Computed values

Within PBE+D3(BJ), ScSbSe2Te [R3m] is found to have an atomic volume of 26.2 Å³ per atom.